compound; space group; case; method; remark; VBM depth below vacuum [eV]
Rb2CaZn2Se4; C2/m; (010) surface, 8.2 Å film; r2SCAN; -; 4.2
WMoSeTe3; -; S_Te defect (site 1 of 3) in a sheet, 1 of 18 replaced; PBEsol; doubtful; 5.0
Cd3O2Cl2; P21/c; (001) surface, 14.9 Å film; PBEsol; -; 6.4
ordered Mg0.5Zn0.5O(100) slab; #129; d_slab = 6.0 Å; HSE06; -; 5.7
CoTeI; #12; 2D sheet, 2 monolayers; LDA+U; -; 5.0
Hg2ZnO3; Cmc21; (100) surface, 10.5 Å film; PBEsol; -; 5.2
CuAsO4(110) slab; #109; d_slab = 6.7 Å; v2-sregTM; -; 7.7
palladium(IV) fluoride(100) slab; #43; d_slab = 13.8 Å; HSE06; doubtful: the k-points may have missed a band edge, or a crossing of bands; 10.2